r²SCAN+rVV10 run on Al_5 on the (101) face of α-cristobalite SiO2, single silanol number 4.9 OH/nm² (remark: this method missed its lab check; reactions weren't searched for, so a lower one may exist) finished: energy of the surface-bond-breaking configuration relative to the lowest-energy intact configuration = -0.31 eV
r2SCAN run on amorphous 1:1:2 indium-gallium-zinc oxide, Zn atom (neighbours O at 1.91, 1.93 and 1.98 Å; H at 1.80 Å; nearest metal Zn at 2.67 Å; 1.8 Å from the defect) at interstitial H (charge 0; as H on metal; nearest metals Zn at 1.8 Å, Zn at 1.8 Å, Ga at 2.5 Å, Zn at 2.9 Å and Zn at 3.0 Å) (remark: a learned potential made the glass; the structure isn't a minimum in HSE06; this form is never the stable one in HSE06) finished: s-channel spin population in the atom's projector augmented-wave sphere = -0.009 electrons, p component of the local spin magnetization in the PAW sphere = 0.016 electrons, local d spin magnetization in the PAW sphere = 0.052 electrons
RPBE//r²SCAN+rVV10 run on clean (100) facet of MgO, etch step *Mg + *OH + HF(g) → *Mg-F + H2O(g) (HF turning OH into H2O; once the site has reacted with 1 HF), 1.41 nm² supercell (remark: not checked against measurements) finished: adsorption energy ΔE_ads of the unreacted species (more negative = more strongly bound) = -0.84 eV, energy of the separated products relative to the separated reactants = -0.48 eV
LDA run on Nd-doped wurtzite AlN with Nd on 8.33% of cation sites, zero stress, one Al44Nd4N48 special quasirandom structure (SQS) (remark: not checked against measurements) finished: a-axis lattice parameter = 3.157 Å, c-axis lattice parameter = 5.021 Å
r²SCAN molecular dynamics run on rearranged form of bare β-Si3N4(0001), recoil ejection of N from the surface, kick 50° from the outward normal at a random open azimuth to the N atom, which has 2 N-Si bonds to the surface and is outermost, 1.50 nm² cell at 0 K, one trajectory after a recoil of 10.76 eV finished: N kinetic energy perpendicular to the surface at 6.85 fs = 3.70 eV, N kinetic energy perpendicular to the surface at 15.08 fs = 1.53 eV, N kinetic energy perpendicular to the surface at 28.74 fs = 0.59 eV, N kinetic energy perpendicular to the surface at 53.35 fs = 0.22 eV
PBEsol + dilute-defect thermodynamics run on orthorhombic HfSi2 in Cmcm, Hf-on-Si antisite (Hf_Si), 4c Si position, closest atom Si at 2.58 Å (remark: not checked against measurements) finished: effective defect formation energy in the stoichiometric compound at low temperature = 4.32 eV
rev-vdW-DF2 run on HI(ads) on clean Ir(111), molecular adsorbate, areal density 0.98 nm⁻² (remark: at best metastable, as a reacted form is lower in r2SCAN+rVV10) finished: minimum I-Ir distance between adsorbate I and surface Ir = 2.69 Å
HSE06 run on diamond cubic Si in Fd-3m, Zn at an interstitial site (Zn_i), lowest-energy structure taken separately for each charge finished: defect level E(+1/0) − E_v, hydrostatic strain with ΔV/V₀ = -1.5% = 0.701 eV, defect level E(+1/0) − E_v, hydrostatic strain with ΔV/V₀ = +1.5% = 0.714 eV, thermodynamic transition level ε(+1/0) relative to the valence band maximum under -2% biaxial strain in the (001) plane = 0.577 eV, thermodynamic transition level ε(+1/0) relative to the valence band maximum under +2% biaxial strain in the (001) plane = 0.522 eV, thermodynamic transition level ε(+1/0) relative to the valence band maximum, uniaxial stress along [110] giving -1% strain = 0.628 eV, thermodynamic transition level ε(+1/0) relative to the valence band maximum, uniaxial stress along [110] giving +1% strain = 0.666 eV
r²SCAN+rVV10 run on ZrO2 in the amorphous state, reaction Zr-O + NH3 → Zr-NH2 + H-O of one molecule with one Zr-O bond, in the product state for one representative 2.05 Å Zr–O bond, attacked Zr initially coordinated by 7 O, leaving O by 3 Zr at 98° and 140° to that bond (remark: a learned potential made the glass; other bonds change too; the attacked bond doesn't fully break) finished: net Bader charge of the zirconium atom under attack = 2.66 e, net atomic charge of the leaving O from Bader analysis = -1.36 e, net Bader charge on the reacting molecule's N = -1.45 e, transferred-H Bader charge = 0.62 e
PBEsol run on Si on Zr's site in a stack of orthorhombic Hf0.5Zr0.5O2 between W(001) electrodes with 6.0 more O per nm², in orthorhombic Hf0.5Zr0.5O2, 3.5 Å from the outermost electrode plane at interface 1, site coordinated by 7 O, areal density 7.5×10¹³ cm⁻² (remark: one site in one model; the defect moves or rebonds away from this site; includes a wider rearrangement of the stack; another form of the defect shifts it differently; only its sign was checked against measurements) finished: ΔΦ_B,n (> 0 when the effective work function increases) = -0.28 eV
r2SCAN run on Ti vacancy in a stack of amorphous HfO2 between Ti3AlC(001) electrodes, 7.2×10¹³ cm⁻² in the electrode's outermost atomic plane at interface 1, on a site with bonds to 4 Al, 1 C and 1 O (remark: one site in one model; includes a wider rearrangement of the stack; the oxide holds a little charge at the Fermi level; only its sign was checked against measurements) finished: ΔΦ_B,n (> 0 when the effective work function increases) = 0.15 eV
ωB97M-V/SMD//B3LYP-D4 run on first intermediate in the aqueous cleavage of the Si-O bond of Si(OH)2-O in the ring Si(OH)2O(SiH2O)2 (a cluster model of strained SiO2) by acid hydrolysis with H3O⁺, 3 further explicit waters, etchant at 1 mol/L, associative path; at this point: adduct finished: Wiberg bond order (WBO) of the silicon–oxygen bond to the leaving group = 0.69, intrinsic atomic orbital partial charge on the central silicon atom = 1.89 e, IAO charge q(O) of the leaving atom = -1.02 e